Simulation summary

ordered In₀.₂Ga₀.₈N [R3m, No. 160] was studied in GFN1-xTB (tight binding), where its lowest optical phonon at the zone centre (negative if imaginary) equals 53.01 cm⁻¹. Within DFT (PBE), Cs4PCl [P-6m2] is found to have a lowest optical phonon at the zone centre (negative if imaginary) of -32.42 cm⁻¹. 1T-tin disulfide ((0001) biaxial strain, ε = +0.5%) was studied in MACE-MPA-0+D3(BJ) (machine-learned potential), where its lowest optical phonon at the zone centre (negative if imaginary) equals 200.0 cm⁻¹. A 2D sheet of HfSSe (-1% equibiaxial in-plane strain) was studied in DFT-LDA, where its lowest optical phonon at the zone centre (negative if imaginary) equals 106.6 cm⁻¹.